First-principles data

compound	space group	theory	result
Ra3NpO6	C2/m	r2SCAN shifted to the HSE06 gap	long-wavelength limit of the optical refractive index n_∞ 1.97; optical dielectric constant 3.88; real refractive index (589 nm) 2.01; static electronic birefringence 0.018; refractive-index anisotropy at 589 nm 0.021; reciprocal dispersive power 33
KLi2VCl6	R-3	r2SCAN+U+rVV10 shifted to the HSE06 gap	long-wavelength limit of the optical refractive index n_∞ 1.68; optical dielectric constant 2.83; real refractive index (589 nm) 1.71; static electronic birefringence 0.021; refractive-index anisotropy at 589 nm 0.025; reciprocal dispersive power 29
C14H14O3P2S	P-1	r2SCAN+rVV10 shifted to the HSE06 gap	long-wavelength limit of the optical refractive index n_∞ 1.77; optical dielectric constant 3.14; real refractive index (589 nm) 1.81; static electronic birefringence 0.183; refractive-index anisotropy at 589 nm 0.204; reciprocal dispersive power 27
AgGaTeS	I212121	r2SCAN+rVV10 shifted to the HSE06 gap	long-wavelength limit of the optical refractive index n_∞ 2.76; optical dielectric constant 7.61; real refractive index (589 nm) 3.11; static electronic birefringence 0.042; refractive-index anisotropy at 589 nm 0.124; direct absorption onset at α = 1 μm⁻¹ 1.75 eV